First-principles data

crystal & space group & case & theory & remark & result \\
\hline
HfRh4Zn2Si & P4/mmm & Al substituting for Si, 1 in 4 & r2SCAN+SOC & - & density of states within about 0.4 eV of the Fermi level 0.220 states/eV per atom \\
MgGa$_2$SnN$_4$ (magnesium gallium tin nitride) & No. 6 & neutral Mg on the Sn site, 32-atom host supercell, chemical potentials taken from the elemental phases & AM05 & doubtful: it includes the strain energy of another functional's geometry & formation energy 1.45 eV \\
Ti3IrO & Cmcm & - & PBEsol+DMFT & - & largest lasting moment of a d shell in the paramagnet 0.133 μB; largest instantaneous moment of a d shell 1.594 μB \\
NaCl-type RaO & - & (110) face, slab thickness = 16.0 Å & HSE & - & calculated smallest direct gap 2.393 eV \\
Sc2Au3Ag & P4mm & (110) surface, 5.0 Å film & HSEsol & - & work function 3.93 eV \\
Ir2MnTe6 & C2/m & (010) surface, 4.0 Å film & PBEsol+DMFT & - & calculated band gap 0.00 eV \\
intermetallic Nb$_2$W$_2$Mo & No. 42 & (110) face, slab thickness = 5.2 Å & HSE & - & density of states within about 0.2 eV of the Fermi level 0.771 states/eV per atom \\
intermetallic MgTi$_2$Sn & No. 123 & Pb replacing Mg, doped with 25% lead & r2SCAN+SOC & - & density of states within about 0.4 eV of the Fermi level 0.807 states/eV per atom \\
intermetallic W$_2$PdPt$_5$ & No. 21 & - & GGA-PBEsol & - & density of states within about 0.4 eV of the Fermi level 0.651 states/eV per atom; energy of mixing from WPd3 and WPt3 in the I4/mmm structure -11.22 meV/atom \\
double perovskite Sr$_2$ScNbO$_6$ & No. 14 & (010) face, slab thickness = 8.5 Å & SevenNet-0 (machine-learned potential) & - & surface energy 1.01 J/m² \\
ZrHf2Se5S & Cm & - & r²SCAN & doubtful: it includes the strain energy of another functional's geometry & formation energy -1.61 eV per atom \\
V$_2$O$_3$F$_3$ & No. 1 & Nb replacing vanadium (site 1 of 4), site fraction 1/12 & HSE & - & calculated gap between filled and empty levels 3.065 eV; net spin moment of the cell 6 μB; largest spin moment on one atom 0.794 μB \\
ZnHfN2 & R-3m & - & HSE & - & lattice constant a 3.316 Å; lattice constant c 17.29 Å; density 8.226 g/cm³; mean distance to the nearest neighbour 1.907 Å; shortest distance between two atoms 1.812 Å \\
InNiO$_3$ (indium nickel oxide) & No. 62 & (001) face, slab thickness = 7.6 Å & PBEsol+DMFT & - & largest lasting moment of a d shell in the paramagnet 1.005 μB; largest instantaneous moment of a d shell 1.405 μB \\
RbBS$_2$ & - & slab model of the (11$\bar{2}$0) surface, ~8 Å thick, outermost Rb replaced by Cs & HSE & - & ionization potential 4.50 eV \\
intermetallic BaCaZn & No. 107 & (110) face, slab thickness = 13.6 Å & vdW-DF3-opt2 & - & work function 2.86 eV \\